{"formula": "Cs₂AgZn₂", "sg": "R3̄m", "xc": "r2SCAN", "mass density [g/cm³]": 3.96, "energy relative to competing phases [meV/atom]": 37, "cohesive energy per atom [eV atom⁻¹]": 1.43, "DOS(EF) [per eV per atom]": 0.57}
{"formula": "BiScS3", "sg": "P21/m", "xc": "r2SCAN+D4", "atomic volume [Å³ per atom]": 24.1}
{"formula": "LuCoGe", "sg": "Pnma", "xc": "r2SCAN", "formation energy per atom [eV atom⁻¹]": -0.64}
{"formula": "CuIn₃P₂S₂", "sg": "Fmm2", "case": "temperature: 300", "xc": "derived from AMSET without the carriers' screening of phonons (r2SCAN's bands fitted to HSE06's, with spin-orbit coupling), and from the phonons' Boltzmann equation (r2SCAN)", "ZT_max (n-type, T = 600 K, κph scaled from 300 K)": 0.0956}
{"formula": "Ga₄SnSb₂Te", "sg": "I4̄2m", "case": "temperature: 600, bands: hse06, doping: 19", "xc": "r2SCAN's bands fitted to HSE06's (with spin-orbit coupling)", "band gap (+) or band overlap (−) of the band structure used, in HSE06 with SOC [eV]": 0.63}
{"formula": "CaFeTeO₆", "sg": "C2", "xc": "HSE06", "computed Eg^dir [eV]": 2.20}
{"formula": "Fe₆RhGe", "sg": "P4/mmm", "xc": "r2SCAN", "incompressibility [GPa]": 161}
{"formula": "Ga3AlN4", "sg": "Pmn21", "case": "(120) surface", "xc": "r2SCAN", "specific surface energy [J/m^2]": 2.05}
{"formula": "CaHg₂Cd", "sg": "Fm3̄m", "xc": "r2SCAN+rVV10", "mass density [g/cm³]": 9.99, "energy relative to competing phases [meV/atom]": -9, "cohesive energy per atom [eV atom⁻¹]": 1.69, "DOS(EF) [per eV per atom]": 0.44}
{"formula": "CaMg₄Ir", "sg": "Pmma", "case": "(101)-oriented surface", "xc": "r2SCAN", "specific surface energy [J/m^2]": 0.75}
{"formula": "SrGa₂O₄", "sg": "P6₃", "xc": "r2SCANh", "high-frequency dielectric constant": 3.07, "lowest zone-centre optical mode frequency [cm^-1]": 47, "highest Γ-point phonon frequency including LO–TO splitting [cm^-1]": 826}
{"formula": "Li₂SrGeTe₄", "sg": "I4̄2m", "xc": "r2SCAN", "formation energy per atom [eV atom⁻¹]": -0.98}
{"formula": "MgSiSbP", "sg": "I2₁2₁2₁", "xc": "r2SCAN", "shear modulus G [GPa]": 29, "modulus of elasticity in tension [GPa]": 74}
{"formula": "Y6MgRh2", "sg": "Immm", "xc": "r2SCAN", "rms Fermi velocity [10⁵ m/s]": 1.57, "a-axis plasma frequency [eV]": 1.98, "ħω_p,b [eV]": 1.16, "c-axis plasma frequency [eV]": 1.44}
{"formula": "Zn₂In₂S₅", "sg": "R3m", "xc": "r2SCAN+rVV10", "formation energy per atom [eV atom⁻¹]": -0.78}
{"formula": "ZnGaPS", "sg": "R3m", "case": "temperature: 300", "xc": "PBEsol", "phonon thermal conductivity κph in the best heat-conducting direction at room temperature (Boltzmann transport, PBEsol functional) [W/(m·K)]": 35.52, "average κL at room temperature without isotope scattering (PBEsol, phonon BTE) [W/(m·K)]": 35.19, "four-phonon scattering fraction for heat-carrying phonons at room temperature (BTE, PBEsol) [%]": 13.5, "MFP above which phonons contribute half of κL at room temperature from the Boltzmann transport equation with PBEsol [nm]": 474.7, "PBEsol lattice thermal conductivity κa at room temperature from the Peierls–Boltzmann equation [W/(m·K)]": 32.55, "PBEsol phonon thermal conductivity in the b direction at room temperature from Boltzmann transport theory [W/(m·K)]": 32.55}